WC predicts that GeTe (germanium telluride) [P4/nmm, #129] (remark: doubtful: it includes the strain energy of another functional's geometry) has a formation energy from the elements of -0.10 eV/atom. In the lab, GeTe (R3m) shows a formation enthalpy of -7.8 kcal/mol (298 K).